First-principles data

PBE+U run on Rb3K3MnO4 [P63mc] finished: formation energy = -1.4 eV per atom
PET-OMat-S (machine-learned potential) run on GeSi2P4 [P21/m], (100)-plane biaxial strain: +1.2% finished: energy relative to the unstrained cell = 1.814 meV/atom, mean in-plane stress, positive in tension = 1.126 GPa
DFT (PBE) run on HfZr3Se8 [P-4m2] finished: density = 6.200 g/cm³, mean distance to the nearest neighbour = 2.695 Å, lattice constant a = 4.642 Å, lattice constant c = 13.47 Å, mean distance from the Se site to its 2 nearest neighbours = 2.695 Å
r2SCAN+D3(BJ) run on ZnSnPSb [Pmm2] finished: density of states within about 0.2 eV of the Fermi level = 0.054 states/eV per atom